DFT results

| Compound | System | Method | Remark | Result |
|---|---|---|---|---|
| α-cristobalite SiO2(101) at 4.9 NH2/nm² | etch step (*O)3Si(NH2) + HF(g) → (*O)2SiF(NH2) + *OH (HF breaking the Si-O back bond), lateral cell size: 1.63 nm² | HSE06-D3(BJ)//r²SCAN+rVV10 | not checked against measurements; the surface is metastable, as it has a lower form | binding energy of the reactant to the surface (negative if bound) -0.65 eV; product energy relative to the separated reactants 0.28 eV; product energy relative to the separated reactants at the best site found -0.43 eV |
| β-Si3N4(0001) with 6.0 NH2 and 6.0 NH per nm² | reaction N-H* + VO(OiPr)3 → N-VO(OiPr)2* + iPrOH (first ligand exchange), 1.50 nm² cell | ωB97M-V//r²SCAN+rVV10 | not checked against measurements | binding energy before reaction (negative if bound) -0.96 eV; reaction energy from separated reactants to separated products -0.21 eV; reaction energy ΔE, separated reactants → adsorbed products (before desorption) -0.67 eV; desorption energy E_des (gaseous product) 0.46 eV |